Computed values

r2SCAN meta-GGA run on Cd2Au3Si (#166), fixed Cd2Ni3Si cell finished: mean distance to the closest neighbouring atom = 2.452 angstrom, ⟨d⟩ from the Au site to its 12 NNs = 2.646 angstrom
r2SCAN meta-GGA run on CuLuSe2 (#156), fixed CuGaSe2 cell finished: mean distance to the closest neighbouring atom = 2.463 angstrom, ⟨d⟩ from the Lu site to its 4 NNs = 2.599 angstrom